DFT results

transition state for diffusion of F into the Si-terminated hexagonal MoSi2(10-11) surface, F areal density 1.4 nm⁻², path endpoints: lowest-energy subsurface sites ≤ 2.15 Å and 2.15–4.3 Å deep by rev-vdW-DF2 (remark: the saddle leads to a state with a displaced host atom) -> largest host-lattice atomic displacement u_max 1.23 Å, lattice distortion energy of the host 2.82 eV
B adsorbate on a stepped Rh(211) slab, most favorable site, 1.4 B atoms nm⁻² by rev-vdW-DF2 -> largest host-lattice atomic displacement u_max 0.13 Å, lattice distortion energy of the host 0.21 eV
transition state of nitrogen in-diffusion at the Si–Ti-terminated Ti5Si3(0001) surface, Γ_N = 4.2 nm⁻² (2 atoms per cell), only the most weakly bound adatom displaced, between the most stable site 0–2.15 Å deep and the most stable site 2.15–4.3 Å deep by rev-vdW-DF2 -> largest atomic displacement in the host lattice caused by all the cell's nitrogen atoms together 0.24 Å, lattice distortion energy of the host per cell, induced by all N atoms together 0.68 eV
transition state for F penetration into the Al-terminated NiAl(100) surface, F areal density 1.5 nm⁻², path endpoints: lowest-energy subsurface sites ≤ 2.15 Å and 2.15–4.3 Å deep by rev-vdW-DF2 -> largest host-lattice atomic displacement u_max 0.52 Å, lattice distortion energy of the host 1.81 eV
transition state for diffusion of S into the Si-terminated MnP-type RhSi(011) surface, b < a < c setting, 1.3 S/nm², between the most stable site within 2.15 Å of the surface and that 2.15–4.3 Å deep by rev-vdW-DF2 (remark: a whole plane shifted sideways, so it may depend on the slab's size; the saddle leads to a state with a displaced host atom) -> largest host-lattice atomic displacement u_max 2.07 Å, lattice distortion energy of the host 5.53 eV
transition state for N penetration into the Al-terminated Al3Ta(110) surface, N areal density 1.4 nm⁻², path endpoints: lowest-energy subsurface sites ≤ 2.15 Å and 2.15–5 Å deep by rev-vdW-DF2 -> largest host-lattice atomic displacement u_max 0.35 Å, lattice distortion energy of the host 1.04 eV
atomic H on the stepped Ir(211) surface, the most weakly bound atom of an adsorbed layer of 15.1 H atoms/nm² (11 per cell), with the others left on the surface, most stable site by rev-vdW-DF2 -> largest atomic displacement in the host lattice caused by all the cell's hydrogen atoms together 0.08 Å, lattice distortion energy of the host per cell, induced by all H atoms together 0.23 eV